Calculated properties

mitrofanovite Pt3Te4 / the Boltzmann equation for a metal (on r2SCAN's electron-phonon coupling, with PBEsol's spin-orbit correction) / mean free path of electrons at 300 K in r2SCAN, with any correction for spin-orbit coupling: 10.1 nm / phonon-limited resistivity at 300 K in r2SCAN, with any correction for spin-orbit coupling: 23.39 μΩ cm / resistivity at 300 K of a square wire 8 nm wide in r2SCAN, with any correction for spin-orbit coupling: 35.6 μΩ cm / Drude lifetime of the electrons at 300 K: 14.8 fs / ratio of the highest to the lowest resistivity by direction in r2SCAN, with any correction for spin-orbit coupling: 3.73 / phonon-limited resistivity at 300 K along the best direction in r2SCAN, with any correction for spin-orbit coupling: 17.68 μΩ cm